DFT results

r2SCAN+rVV10 run on zinc-blende HgSe (F-43m), Co substituting for Hg, 3.7% Co (remark: doubtful: the moment doesn't fit the electron count, so bands are partly filled on this k-mesh) finished: calculated gap between filled and empty levels = 0.000 eV